{"formula": "SiO2(101) (α-cristobalite, 4.9 single silanols/nm²)", "case": "band of the bend of OH bonded to Ru (one mode per cell) at the reacting site after the step O-Ru(C5H5)* + H2O + H2O → O-Ru(OH)* + CpH + H2O (earlier: RuCp2 binds at O-H and loses Cp as CpH), cell covering 1.6 square nanometres", "xc": "r²SCAN+rVV10", "remark": "such values missed their lab check in r2SCAN+rVV10; the product may have lower forms", "harm. freq. [cm-1]": 600, "harmonic band position after H → D exchange [cm-1]": 447}
{"formula": "4H-SiC", "sg": "P63mc", "case": "S on Si's site, 4H polytype, charge +2, C3v symmetry, local vibrational mode: the 3rd highest of 3, mostly of atoms other than the defect's S, in a phonon gap", "xc": "HSE06 at r²SCAN's lattice", "remark": "its lab check passed, but had no case like this", "harm. freq. [cm-1]": 704}
{"formula": "GaN (gallium(III) nitride)", "case": "Fe–B complex (Fe_Ga–B_Ga), charge 0, C1 symmetry, local vibrational mode: the 7th highest of 7, in a phonon gap", "xc": "r2SCAN meta-GGA", "remark": "its lab check passed, but had no case like this", "harm. freq. [cm-1]": 449, "mode wavenumber in the harmonic approximation (defect B as B-10 rather than B-11) [cm-1]": 453}
{"formula": "HfO2 (hafnia)", "sg": "Pca21", "case": "H–Ta complex (H_i–Ta_Hf), charge 0, C1 symmetry, local vibrational mode: the 2nd highest of 3", "xc": "RPBE at r²SCAN's lattice", "harm. freq. [cm-1]": 1269}